Calculated properties

MgZnO<sub>2</sub> (Pmc21) with 6.25% of the Mg sites occupied by Mo (1.3×10²¹ cm⁻³) (ordered alloy, periodic array of neutral dopants, at the undoped r2SCAN lattice, site symmetry 1, no spin-orbit coupling) was studied in HSE06 on r²SCAN geometries (remark: not checked against measurements; another form is close in energy, and other methods may prefer it), where its computed mean position of the second-lowest majority-spin Mo d level in the band gap above the VBM equals 2.97 eV, its computed bottom of the second-lowest majority-spin Mo d level in the gap (above the valence band edge) equals 2.96 eV, its computed top of the second-lowest majority-spin Mo d level in the gap (above the valence band edge) equals 2.98 eV, its occupation of the second-lowest majority-spin Mo d level in the band gap equals 100 % and its share on Mo of the second-lowest majority-spin Mo d level in the gap equals 70 %.